Calculated properties

When tetragonal TaAl (P4/mmm, no. 123) is calculated with SevenNet-0 (machine-learned potential), the Hill-averaged shear modulus GH is 35.09 GPa, the E_VRH is 98.99 GPa, the elastic stiffness constant C11 is 209.1 GPa, the elastic stiffness constant C12 is 172.7 GPa, the elastic stiffness constant C13 is 173.3 GPa and the elastic stiffness constant C33 is 202.5 GPa.
We ran PBE+D3(BJ) on TaPtSe4 (C2/c) and found that its lattice parameter a is 11.63 Å, its cell length b is 7.029 Å, its cell length c is 6.266 Å, its density is 8.977 g/cm³, its mean nearest-neighbour (NN) spacing is 2.511 Å and its ∠(a, c) of the conventional cell is 92.23 °.
When trigonal BaBeTe2 (P3m1, no. 156) is calculated with PET-OMat-S+D3(BJ) (machine-learned potential), the minimum optical phonon frequency ω_min at the Γ point (imaginary modes negative) is 10.75 cm^-1.
We ran DFT-PBEsol on monoclinic LiCo2GaO4 (C2/m, no. 12) (+2% biaxial strain in the (001) plane) (remark: doubtful) and found that its D(E) averaged from about 0.2 eV below to about 0.2 eV above EF is 0.077 states/eV per atom.
When W2ReS6O3 (Cmmm) is calculated with PET-OMat-S (machine-learned potential), the Hill-averaged shear modulus GH is 57.94 GPa, the E_VRH is 143.7 GPa, the Poisson's ratio νH in the Hill approximation is 0.240, the longitudinal sound speed in the polycrystalline material is 5.930 km s⁻¹, the aggregate shear-wave velocity VS is 3.469 km s⁻¹ and the Debye temperature derived from elastic moduli is 403.7 K.
When Ge3Si (P-4m2) is calculated with DFT-PBEsol, the mean atomic volume is 22.0 Å³/atom.
When orthorhombic Mg2Zn2TeSe3 (Fmm2, no. 42) (+1.5% biaxial strain in the (001) plane) is calculated with PBE+D3(BJ), the directional harmonic mean hole mass ⟨1/mh*⟩⁻¹ is 0.343 m0.
When hexagonal NaS (P63/mmc, no. 194) is calculated with SevenNet-l3i5 (machine-learned potential), the total energy with respect to the P-62m structure is 543.0 meV/atom.
When trigonal Sn4S5Se3 (P3m1, no. 156) (+3% biaxial strain in the (0001) plane, other dimensions held) is calculated with PBE+D3(BJ), the me* is 0.38 m0.
When cubic ZrNbCl6 (Fm-3m, no. 225) is calculated with DFT-PBE, the mean atomic volume is 30.2 Å³/atom.
We ran DFT-PBEsol on trigonal Si5C4Ge (P3m1, no. 156) (at 12 GPa) (remark: doubtful: the cell's symmetry or starting geometry may have kept it from a lower structure) and found that its lattice parameter a is 3.028 Å, its cell length c is 13.94 Å, its density is 3.916 g/cm³, its mean nearest-neighbour (NN) spacing is 1.903 Å, its shortest center-to-vertex distance in the C coordination polyhedron is 1.842 Å and its longest center-to-vertex distance in the C coordination polyhedron is 1.873 Å.
When cubic RbHgCl3 (Pm-3m, no. 221) is calculated with DFT-r2SCAN, the ΔEf is -1.35 eV per atom.
When hexagonal CaAuAs (P63/mmc, no. 194) (+2% biaxial strain in the (10-10) plane, other dimensions held) is calculated with PET-OMat-S (machine-learned potential) (remark: without LO-TO splitting), the highest Γ-point phonon frequency is 190 cm^-1.
We ran PBE+D3(BJ) on monoclinic VPt2Se4Te2 (C2/m, no. 12) and found that its lattice parameter a is 6.639 Å, its cell length b is 11.19 Å, its cell length c is 5.243 Å, its density is 8.642 g/cm³, its mean nearest-neighbour (NN) spacing is 2.554 Å and its ∠(a, c) of the conventional cell is 92.41 °.
When cubic PbCNi3 (Pm-3m, no. 221) (on the lattice of MgCNi3) is calculated with DFT-PBE, the theoretical bandgap is 0.00 eV.
We ran DFT-PBEsol on NiSi2 (Fm-3m) and found that its lattice parameter a is 5.400 Å, its density is 4.846 g/cm³, its mean nearest-neighbour (NN) spacing is 2.338 Å, its shortest center-to-vertex distance in the Si coordination polyhedron is 2.338 Å and its longest center-to-vertex distance in the Si coordination polyhedron is 2.338 Å. In experiments on it, a = 5.41 Å (C1 (CaF2 type)) and the density is 4.84 g/cm³ (C1 (CaF2 type)).
When ZrGeSi2O8 (C2/m) (at 8 GPa) is calculated with GW (G0W0 from PBE), the theoretical minimum vertical band gap is 5.115 eV.
When rhombohedral In2PCl (R-3m, no. 166) is calculated with DFT-PBE, the lattice parameter a is 4.148 Å, the cell length c is 20.72 Å, the density is 4.776 g/cm³ and the mean nearest-neighbour (NN) spacing is 2.869 Å.
We ran PET-OMat-S (machine-learned potential) on trigonal VSiCSn (P3m1, no. 156) and found that its minimum optical phonon frequency ω_min at the Γ point (imaginary modes negative) is 79.68 cm^-1.
When rhombohedral Sb (R-3m, no. 166) (at 3 GPa) is calculated with DFT-PBEsol, the relative change in volume ΔV/V0 is -5.583 %.
We ran DFT-PBEsol on orthorhombic Si2GeO6 (C222, no. 21) (-1% uniaxial strain along [100]) and found that its longest center-to-vertex distance in the Si coordination polyhedron is 1.620 Å and its strain averaged over the two transverse directions is 0.353 %.
When tetragonal MgGeSn4O6 (P4mm, no. 99) (at 1.5 GPa) is calculated with DFT (LDA), the theoretical bandgap is 0.48 eV.
We ran MACE-MPA-0 (machine-learned potential) on monoclinic Pb4SSe2Te (Cm, no. 8) (+1.5% biaxial strain in the (100) plane, other dimensions held) and found that its strain energy Es is 3.553 meV/atom and its mean in-plane stress σ∥ (positive = tensile) is 1.159 GPa.
When cubic Cu (Fm-3m, no. 225) (+3% biaxial strain in the (110) plane) is calculated with EAM (force field), the strain energy Es is 16.62 meV/atom and the mean in-plane stress σ∥ (positive = tensile) is 7.272 GPa.
We ran DFT-r2SCAN on an atomically thin sheet of Hf2TiSe6 (+2% uniaxial strain along a shortest lattice vector) and found that its ionization energy is 5.75 eV.
We ran optB88-vdW on Cs2AgAlCl6 (Fm-3m) (remark: without LO-TO splitting) and found that its highest Γ-point phonon frequency is 303 cm^-1.
When HfTiRu2O8 (P2/m) (-1.2% uniaxial strain along [100]) is calculated with PET-OMAD-S (machine-learned potential), the strain energy Es is 0.418 meV/atom and the uniaxial stress (+ tensile, − compressive) is -0.859 GPa.
We ran DFT-PBE on monoclinic CoNi3B2 (C2, no. 5) (-1.2% biaxial strain in the (100) plane) and found that its mean atomic volume is 8.6 Å³/atom.
We ran HSE06@PBE on monoclinic ZnCdIn4Se8 (C2, no. 5) (+0.5% uniaxial strain along [001]) and found that its theoretical minimum vertical band gap is 1.758 eV.
We ran DFT-r2SCAN on monoclinic LiAgCuTe2 (C2/m, no. 12) (remark: doubtful: it includes the strain energy of another functional's geometry) and found that its ΔEf is -0.14 eV per atom.
We ran PBE+D3(BJ) on BiSb3Se4Te2 (R3m) and found that its ΔEf is -0.27 eV per atom.
We ran DFT-PBE on cubic YO (F-43m, no. 216) (+1% biaxial strain in the (110) plane) and found that its mean atomic volume is 18.7 Å³/atom.